First-principles data

HSE06 on r²SCAN geometries run on am-InGaZnO4, O atom (bonded to 3 Ga at 1.86 to 2.00 Å), quenched structure 4, no defects (remark: such values missed their lab check; a learned potential made the glass) finished: ¹⁷O quadrupolar coupling constant C_Q = 3.67 MHz
r²SCAN run on Si [Fd-3m, cubic], ordered alloy with selenium at a site fraction x = 1/16 on the silicon sublattice, Si15Se (F-43m), uncharged cell, stretched in the [111] direction with all other strains free to relax (remark: the structure may change to another form before the highest stress) finished: length of the most stretched Si–Se bond at 4.4% tensile strain = 3.456 Å, length of the most stretched Si–Se bond at 4.7% tensile strain = 3.476 Å, length of the most stretched Si–Se bond at 5% tensile strain = 3.477 Å, length of the most stretched Si–Se bond at 7.5% tensile strain = 3.608 Å, length of the most stretched Si–Se bond at 10% tensile strain = 3.745 Å, length of the most stretched Si–Se bond at 12.5% tensile strain = 3.892 Å